{"formula": "orthorhombic Ca3AsN(110) deposited on orthorhombic RuSb2(010)", "xc": "r2SCAN+rVV10", "work of separation W_sep [J m-2]": 0.940, "closest atomic contact across the interface [Å]": 2.55, "interface dipole barrier [eV]": -2.38}
{"formula": "cubic Ge(100) covered by monoclinic Y2Si2O7(110), fit 2", "xc": "r2SCAN+rVV10 with HSE06 band edges", "valence band offset of Y2Si2O7 with respect to Ge [eV]": -4.45, "conduction band offset of Y2Si2O7 with respect to Ge [eV]": 1.50}
{"formula": "tetragonal Ca4As2O(001) covered by cubic CaTe(100), fit 2", "xc": "r2SCAN+rVV10 with HSE06 band edges", "valence band offset of CaTe with respect to Ca4As2O [eV]": -0.665, "conduction band offset of CaTe with respect to Ca4As2O [eV]": -0.500}
{"formula": "hexagonal NbAu2(10-10) deposited on trigonal SiO2(10-10)", "xc": "r2SCAN+rVV10", "closest atomic contact across the interface [Å]": 1.96}
{"formula": "AlBaLiF6 (1 1 1)", "sg": "P21/c, No. 14", "xc": "r2SCAN", "VBM depth below vacuum [eV]": 7.75}
{"formula": "cubic Cu(110) deposited on orthorhombic Ba3P4(100)", "xc": "r2SCAN+rVV10", "closest atomic contact across the interface [Å]": 2.21, "interface dipole barrier [eV]": 1.54}
{"formula": "monolayer SnSe2 on 1T-TaS2", "xc": "r2SCAN+rVV10", "unrelaxed interfacial cleavage energy [J m-2]": 0.262, "height of the monolayer above the substrate surface [Å]": 3.29, "contact work function [eV]": 5.18}
{"formula": "trigonal La2O3(0001) covered by InSe(0001) (P63/mmc)", "xc": "r2SCAN+rVV10 with HSE06 band edges", "valence band offset of InSe with respect to La2O3 [eV]": 0.548, "conduction band offset of InSe with respect to La2O3 [eV]": -3.60}
{"formula": "tetragonal Cu2ZnSnS4(100) covered by hexagonal ZnO(11-20)", "xc": "r2SCAN+rVV10 with HSE06 band edges", "valence band offset of ZnO with respect to Cu2ZnSnS4 [eV]": -1.11, "conduction band offset of ZnO with respect to Cu2ZnSnS4 [eV]": 0.0790}
{"formula": "tetragonal In(001) deposited on tetragonal Cu2ZnSiTe4(001)", "xc": "r2SCAN+rVV10", "remark": "this method failed a lab check: work of separation", "work of separation W_sep [J m-2]": 0.671}
{"formula": "Mg3Ga2Se6", "sg": "R3", "xc": "r2SCAN", "compression modulus [GPa]": 36}
{"formula": "single-layer InSe/IrO2(110) interface", "xc": "r2SCAN+rVV10", "unrelaxed interfacial cleavage energy [J m-2]": 0.596, "height of the monolayer above the substrate surface [Å]": 2.02, "contact work function [eV]": 5.97, "E_vac(with sheet) − E_vac(without sheet) [eV]": -1.00}